First-principles data

a cubic Ni$_{6}$BSn$_{2}$(111) slab (Fm$\bar{3}$m) (8.7-Å-thick slab) was studied in GGA-PBEsol, where its surface energy equals 1.45 J/m².
a monoclinic PdAu$_{2}$Sn$_{4}$(110) slab (C2/m) (3.9-Å-thick slab) was studied in GGA-PBEsol, where its surface energy equals 0.79 J/m².